Calculated properties

| compound | system | theory | remark | surface binding energy of the solute relative to a substitutional site in bulk Mo, negative for binding, for the site inherited from the cleaved boundary [eV] |
|---|---|---|---|---|
| Zn solute atom at the [1-10]-axis Σ3 symmetric tilt CSL boundary on the (111) plane of bcc Mo | areal solute density 1/0.69 nm⁻² | r²SCAN | not checked against measurements | -1.28 |